compound & system & theory & remark & Co 2p3/2 core-level binding energy (CLBE, Fermi-level reference, aligned to one measured peak) [eV] \\
\hline
clean (0001) surface of cobalt & surface Co atom (bonded to H and 9 Co, and to Al of the adsorbate; level with the adsorbate-free surface's top heavy atom) beside the adsorbed product of the step AlHMe2 → AlMe2* + H*, coverage = 1.19/nm2 & PBEsol ΔSCF on r²SCAN+rVV10 geometries & its lab check passed, but had no case like this; its calibration, in a metal, may not carry over; the product may have lower forms; about the mean of a spin-split line & 778.22 \\